Simulation summary

crystal, space group, functional, bulk modulus [GPa]
CrIr2Pd, R-3m, DFT (r2SCAN), 253